Computed values

Mg substituting for Cu at the Σ5 (310)[001] symmetric tilt grain boundary in fcc Cu, one Mg atom per 0.20 nm² of boundary, pulled along its normal at 0 K with the lateral lattice held, 40-site bicrystal 3.6 Å across at its narrowest with boundaries 12 Å apart, strain counted from the clean bicrystal's length, tension positive by r²SCAN => normal stress (at 18% strain) 15.8 GPa, normal stress (at 18.75% strain) 15.8 GPa
Ga dangling bond (backed by two As and one O) with added O near the interface of Al2O3 on cation-terminated In0.5Ga0.5As(001), distance into In0.5Ga0.5As from interface 1: 0.4 Å (upper cation-terminated (001) face of In0.5Ga0.5As, Al2O3 overlayer) by HISS (remark: one site in one model; the site was built around H, so may be tight; a lower structure may be missing; the passivant also bonds to other atoms; includes a wider rearrangement of the stack; not checked against measurements) => binding energy (positive if bound) relative to a free O atom (charge -1 before and after) 5.54 eV, binding energy (positive if bound) relative to a free O atom (Fermi level at the CBM of In0.5Ga0.5As) 5.03 eV
the gas-phase insertion Al(CH3CH(CH3)O)(CH3)2 + SiHCl → Al(CH3CH(CH3)O)(SiHClCH3)(CH3) by CCSD(T)//ωB97X-D3(BJ) => reaction enthalpy at 298 K -188.3 kJ/mol
Al(CH3)2Cl adsorbed on Al-terminated RuAl(100) precovered with 1.9 tmm per nm², 1.07 nm² cell, tmm: trimethylenemethane by r2SCAN+rVV10//rev-vdW-DF2 (remark: the same calculation in rev-vdW-DF2 missed its lab check on clean surfaces) => adsorption energy (negative if bound) -2.00 eV, change in adsorption energy from the clean surface (positive if weaker) -0.05 eV